Simulation summary

1. rock salt LiI, at a pressure of 2 GPa: DFT-PBE average electronic part of the relative permittivity 4.364, zero-frequency electronic refractive index (directional average) 2.089, extraordinary minus ordinary refractive index 0.000 [experimental value: LiI (Fm-3m) at ambient pressure: electronic permittivity 3.8, refractive index 1.955 (at 589 nm, 298 K)]
2. InGaAl2N4 (I-4): DFT-r2SCAN average electronic part of the relative permittivity 5.185
3. TiSiO4 (Cmmm, No. 65): DFT-PBEsol (remark: doubtful) average electronic part of the relative permittivity 5.738, zero-frequency electronic refractive index (directional average) 2.396
4. CaMgGe (F-43m), -3% biaxial strain in the (111) plane, other dimensions held: DFT-PBEsol (remark: doubtful) average electronic part of the relative permittivity 13.18, zero-frequency electronic refractive index (directional average) 3.631